DFT results

ZrMgN2 in I4_1/amd was studied in a model fitted to full electron-phonon transport (PBEsol, on bands fitted to HSE06's, with spin-orbit coupling), where its highest direction-averaged hole power factor (PF), modeled by a fit to full matrix elements equals 19 μW/(cm K²). Within r²SCAN, WMg2O5 in Cmcm is found to have a ΔE_f of -2.66 eV/atom. NiGeTeO6 in P4_2nm (temperature: 300) was studied in Boltzmann equation in r2SCAN+U (remark: without scattering by spins), where its r2SCAN+U direction-averaged lattice thermal conductivity κ_L at 300 K equals 26.2 W/(m K), its lattice thermal conductivity along the least conductive direction at 300 K (BTE, r2SCAN+U) equals 24.72 W/(m K) and its κ_lat anisotropy ratio (max/min) at 300 K from BTE calculations using r2SCAN with a Hubbard U correction equals 1.18. Within Meep, on r2SCAN with the gap of HSE06, 3C-SiC in F-43m (gap: HSE06, wavelength: 193, period: 100, width: 30, height: 300) is found to have an extinction ratio of the wire-grid polarizer at 193 nm of 23.2 dB and a wire-grid pass-axis transmission (193 nm) of 0.00 %. Mn5GeB2 in I4/mcm was studied in r²SCAN, where its second-largest principal plasma energy ħω_p as a fraction of the largest equals 0.90, its solar absorptance α_s (flat surface) equals 45 %, its luminous transmittance in daylight (10 nm film) equals 23 %, its LSPR quality factor −ε′/ε″ (λ = 633 nm) equals 0.00, its R at 633 nm equals 55 % and its difference in %R between polarizations (λ = 633 nm) equals 4 points. enargite-type Cu3PS4 was studied in an optimally tuned hybrid (PBE-based), where its tuned fraction of short-range exact exchange equals 24.1 % and its second central moment of the Wannier function used in the tuning procedure equals 3.52 Å². Within r2SCAN+rVV10, the AlMg(110) surface in P4/mmm is found to have a surface energy σ of 0.99 J/m2. Within GGA-PBEsol, SnCu2Te2S in Imm2 is found to have a net spin moment of 0.00 Bohr magnetons per atom. Within r²SCAN, NbPSe in Immm is found to have a net spin moment of 0.00 Bohr magnetons per atom. Within r²SCAN, ZnLi6Ge2 in P3m1 is found to have a ΔE_f of -0.34 eV/atom. Within r2SCAN, of the electrons alone, at long wavelengths, Cd3Mg2Se5 in I-4m2 is found to have a linear birefringence of 0.017 and a refractive index of 2.327. Within HSE, MnN in R3m is found to have a calculated electronic band gap of 0.00 eV. SrLaGaO4 in Cmcm was studied in HSE, where its ΔE_f equals -2.80 eV/atom. the Al2BeSiN4(100) surface in Pmn2_1 was studied in r²SCAN, where its surface energy σ equals 2.47 J/m2. Within r²SCAN, MgBi2O6 in P4_2/mnm is found to have a crystallographic density D_x of 7.81 g/cm³, an energy above the convex hull of competing phases of 14 meV atom⁻¹ and a cohesive energy (E_coh) of 3.98 eV/atom. Within r²SCAN, Ba2AsBr in R-3m is found to have an elastic shear modulus of 16 GPa and a modulus of elasticity in tension of 40 GPa. Cu3AsSe3S in Cm was studied in Meep, on r2SCAN, where its extinction ratio of the wire-grid polariser at a wavelength of 193 nm equals 29.5 dB and its WGP transmittance at 193 nm equals 27 %. Within r²SCAN, Heusler InAu2Sc is found to have a spread of SC gap Δ(k) over the FS, r2SCAN of 57 %, an intrinsic coherence length ξ_0 from r²SCAN of 454 nm, a clean-limit London penetration depth (r2SCAN) of 41 nm, a r2SCAN product λ⟨ω²⟩ of EPC constant and mean square phonon frequency of 70 meV² and an Allen-Dynes logarithmic average frequency ω_ln calculated with the r2SCAN functional of 6.2 meV. Within r²SCAN, ilmenite-type LiAsO3 in R-3 (temperature: 300, carriers: electrons, doping: 19) is found to have an AMSET n-type PF_best/PF_worst at 300 K and the optimal doping for the best axis of 1.6, a maximum n-type thermoelectric figure of merit at 300 K for an assumed κ_L of 0.10, a deformation potential constant E_1 for electrons of 8.6 eV and an electronic contribution to the dielectric constant as entered in AMSET of 3.4. Ge5S6 in R-3m was studied in r2SCAN+D4, where its calculated electronic band gap equals 0.00 eV. Within r2SCAN+rVV10, the Mg4Ca3SrSi8O24(010) surface in P2 (remark: may be polar) is found to have a surface energy σ of 2.61 J/m2. the AlSc2Si2(201) surface in P4/mbm was studied in r2SCAN+rVV10, where its work function Φ equals 4.10 eV. SiTe in Cmc21 was studied in HSE06+D3, where its atomic volume equals 26.4 Å3/atom. WLi2O4 in Fd-3m (temperature: 600, bands: hse06, carriers: electrons, doping: 19) was studied in phonons at Γ and the response to a field (r2SCAN+U), where its low-frequency dielectric constant used as input to AMSET equals 10.1 and its effective polar-mode energy E_po equals 69 meV. Within an independent-particle absorption spectrum (r2SCAN+U, shifted to HSE06's gap), Ba2NiUO6 in Fm-3m (gap: HSE06, wavelength: 218, thickness: 500) is found to have a calculated energy of the absorption threshold above the fundamental gap of 0.94 eV, a refractive index at 218 nm of 2.37 and a birefringence at 218 nm of 0.000. Within an index that was given by hand, Tl3Sr7N2 in Cmmm (gap: HSE06) (remark: with an index that was given by hand) is found to have a mask ΔBF between two pitches of 16.4 nm, a film thickness required to reach an optical density of 3 at 193 nm of 92 nm, an image contrast of the mask's dense lines of 95.4 %, a film n at 193 nm of 0.85 and a thin-film extinction coefficient (k) at λ = 193 nm of 1.23. CdHf2C in Cmcm was studied in r²SCAN, where its net spin moment equals 0.00 Bohr magnetons per atom. Sc2SrO4 in Pnma was studied in r²SCAN, where its elastic shear modulus equals 90 GPa and its modulus of elasticity in tension equals 227 GPa. Within r²SCAN, Pd3As in I-4 is found to have an atomic volume of 15.3 Å3/atom. Within HSE, V2O3F3 in P1 is found to have a calculated electronic band gap of 2.16 eV. Within r²SCAN, GaNb3C in Cmcm is found to have an intrinsic (phonon-limited) resistivity along the easy transport direction at 300 K of 37.62 μΩ-cm. Within r2SCAN+rVV10, for the best-conducting or the mean polarisation, SnNi2Ti2 in P4_2/mnm (remark: above a zero of ε1 at 0.24 eV that is too damped to count) is found to have a lowest plasmon energy for the most conductive or the average polarisation of 16.36 eV.